DFT results

- (110) HfZrAg surface in P4/mmm, 4.5 Å slab: r²SCAN γ_surf 1.8 J m⁻²
- (100) Ru2NiCuAl4 surface in I4mm, 4.0 Å slab: HSE12s workfunction 4.7 eV
- Pd3Al in I4/mcm, neutral vacant aluminum site, 32-site supercell: PBEsol DOS near EF (about ±0.4 eV) 0.681 states/eV per atom
- V5Ru2Fe in I4/mmm: r²SCAN DOS near EF (about ±0.2 eV) 0.717 states/eV per atom
- GaTaO4 in Pnc2: SevenNet-0 (machine-learned potential) E_form -2.4 eV/atom
- CoIr2Cu3Al3 in Fmm2: r²SCAN volume per atom 13 Å^3/atom
- (110) W3Cr surface in Fm-3m, 8.7 Å slab: PBEsol γ_surf 3.5 J m⁻²
- (110) chalcopyrite GaAlAs2 surface, 14.0 Å slab: HISS+SOC calculated lowest direct bandgap 2.269 eV